DFT results

CaGeN [No. 129] was studied in vdW-DF3-opt1, where its mean density of states in a window of roughly ±0.4 eV centred on E_F equals 0.168 states/eV per atom.
YCu₂Ni₂In [No. 115] (2 + 2 superlattice) was studied in MS-B86bl, where its mean density of states in a window of roughly ±0.4 eV centred on E_F equals 0.641 states/eV per atom.
Within MS1, YAl₂ [No. 227] is found to have a mean density of states in a window of roughly ±0.4 eV centred on E_F of 0.498 states/eV per atom.
Ag4PtAu [P-3m1] (1 + 1 superlattice) was studied in HSEsol, where its mean density of states in a window of roughly ±0.4 eV centred on E_F equals 0.252 states/eV per atom.
Within OFR2, TaSbRh₆ [No. 123] (1 + 1 superlattice) is found to have a mean density of states in a window of roughly ±0.4 eV centred on E_F of 0.666 states/eV per atom.
ordered Cd₀.₅Hg₀.₅Se [No. 123] (1 + 1 superlattice) was studied in HSE06, where its mean density of states in a window of roughly ±0.4 eV centred on E_F equals 0.205 states/eV per atom.
Pt₂CuIn [No. 139] was studied in PBEsol, where its mean density of states in a window of roughly ±0.4 eV centred on E_F equals 0.285 states/eV per atom.
antiperovskite Lu₃AlC was studied in MS2, where its mean density of states in a window of roughly ±0.4 eV centred on E_F equals 0.300 states/eV per atom.
Within PBEsol, Ba₂ZrNbO₆ [No. 51] (2 + 2 superlattice) is found to have a mean density of states in a window of roughly ±0.4 eV centred on E_F of 0.158 states/eV per atom.
Within r²SCAN+SOC, LaTiGe [No. 129] is found to have a mean density of states in a window of roughly ±0.4 eV centred on E_F of 0.947 states/eV per atom, a maximum site-projected spin moment of 0.738 Bohr magnetons and a largest absolute orbital contribution to an atom's magnetic moment of 0.013 Bohr magnetons.
β′-NbRu was studied in SG4, where its mean density of states in a window of roughly ±0.4 eV centred on E_F equals 1.119 states/eV per atom.
Within r2SCAN, Fe₄PtNi [No. 191] is found to have a mean density of states in a window of roughly ±0.4 eV centred on E_F of 0.869 states/eV per atom, a DOS spin polarization near E_F of -73.71 % and a maximum site-projected spin moment of 2.883 Bohr magnetons.
CrCoGe [No. 194] was studied in PBEsol, where its mean density of states in a window of roughly ±0.4 eV centred on E_F equals 1.065 states/eV per atom, its DOS spin polarization near E_F equals 26.64 % and its maximum site-projected spin moment equals 1.628 Bohr magnetons.
Within r2SCAN, CrMnAsP [P21] (2 + 2 superlattice) is found to have a mean density of states in a window of roughly ±0.4 eV centred on E_F of 0.428 states/eV per atom, a DOS spin polarization near E_F of -44.72 % and a maximum site-projected spin moment of 2.558 Bohr magnetons.
Within HLE17, ordered Ta₀.₅Nb₀.₅Co₃ [No. 123] (1 + 1 superlattice) is found to have a mean density of states in a window of roughly ±0.4 eV centred on E_F of 1.005 states/eV per atom.
VRh [Cmmm] was studied in rev-vdW-DF2, where its mean density of states in a window of roughly ±0.4 eV centred on E_F equals 0.883 states/eV per atom.
YGe₂ [No. 191] was studied in LDA, where its mean density of states in a window of roughly ±0.4 eV centred on E_F equals 0.455 states/eV per atom.
PdTe₂ [No. 164] was studied in HSEsol, where its mean density of states in a window of roughly ±0.4 eV centred on E_F equals 0.408 states/eV per atom.
Within r2SCAN, Nb₂Ru₄TiAl [No. 123] (2 + 2 superlattice) (remark: doubtful: the average over energy may be far from the value at the Fermi level itself, and can even change the other way) is found to have a mean density of states in a window of roughly ±0.4 eV centred on E_F of 0.596 states/eV per atom.
Within HISS, Ru₂CoNi₂Al₃ [No. 160] is found to have a mean density of states in a window of roughly ±0.4 eV centred on E_F of 0.288 states/eV per atom, a DOS spin polarization near E_F of -15.66 % and a maximum site-projected spin moment of 2.265 Bohr magnetons.
FeNiZn₄Ag₂ [No. 123] was studied in PBEsol, where its mean density of states in a window of roughly ±0.4 eV centred on E_F equals 0.531 states/eV per atom, its DOS spin polarization near E_F equals -26.76 % and its maximum site-projected spin moment equals 2.240 Bohr magnetons.
Within rMS-RPBEl, Ti2CdAu [P4mm] (1 + 1 superlattice) (remark: doubtful: the average over energy may be far from the value at the Fermi level itself, and can even change the other way) is found to have a mean density of states in a window of roughly ±0.4 eV centred on E_F of 0.719 states/eV per atom.
Ba2Zn [I4/mmm] was studied in PBEsol+D3(BJ), where its mean density of states in a window of roughly ±0.4 eV centred on E_F equals 1.010 states/eV per atom.
CrGeO₂ [No. 166] was studied in r2SCAN, where its mean density of states in a window of roughly ±0.4 eV centred on E_F equals 0.117 states/eV per atom, its DOS spin polarization near E_F equals 12.71 % and its maximum site-projected spin moment equals 2.874 Bohr magnetons.
Within PBEsol, AgCu₂ [No. 63] is found to have a mean density of states in a window of roughly ±0.4 eV centred on E_F of 0.284 states/eV per atom.
Within r²SCAN+rVV10, TaWRu₄In₂ [No. 166] (1 + 1 superlattice) is found to have a mean density of states in a window of roughly ±0.4 eV centred on E_F of 0.817 states/eV per atom.
Pt2Mo-type VNi2 [Immm] was studied in r2SCAN, where its mean density of states in a window of roughly ±0.4 eV centred on E_F equals 0.812 states/eV per atom, its modulus of rigidity (Hill average) equals 94.55 GPa, its aggregate Young's modulus Y (VRH) equals 250.1 GPa, its ν_H equals 0.322, its longitudinal sound velocity v_l (polycrystalline) equals 6.556 km/s and its speed of sound (shear waves, polycrystal) equals 3.356 km/s.
Nb₃Si [No. 59] was studied in r2SCAN, where its mean density of states in a window of roughly ±0.4 eV centred on E_F equals 0.701 states/eV per atom.
Within WC, RhSnPb [No. 32] (2 + 2 superlattice) is found to have a mean density of states in a window of roughly ±0.4 eV centred on E_F of 0.452 states/eV per atom.
Within r2SCAN, Ta₂Nb₂C₃ [No. 166] (2 + 2 superlattice) is found to have a mean density of states in a window of roughly ±0.4 eV centred on E_F of 0.286 states/eV per atom.
AuAg [No. 166] was studied in WC, where its mean density of states in a window of roughly ±0.4 eV centred on E_F equals 0.279 states/eV per atom.
Within r2SCAN, MgZnSi [No. 131] (1 + 1 superlattice) is found to have a mean density of states in a window of roughly ±0.4 eV centred on E_F of 0.166 states/eV per atom, a modulus of rigidity (Hill average) of 40.37 GPa, an aggregate Young's modulus Y (VRH) of 100.7 GPa, a ν_H of 0.247, a longitudinal sound velocity v_l (polycrystalline) of 5.896 km/s and a speed of sound (shear waves, polycrystal) of 3.420 km/s.